U3Rh4Ge4 (space group #71)
functional: r²SCAN
crystallographic density D_x: 11.78 g/cm3
energy relative to the most stable decomposition products: 1 meV per atom
crystal binding energy relative to isolated atoms: 5.60 eV/atom
electronic DOS g(E_F): 0.57 per eV per atom

Ca3EuN2H2 (space group #6)
functional: r²SCAN
crystallographic density D_x: 3.84 g/cm3
energy relative to the most stable decomposition products: 11 meV per atom
crystal binding energy relative to isolated atoms: 3.77 eV/atom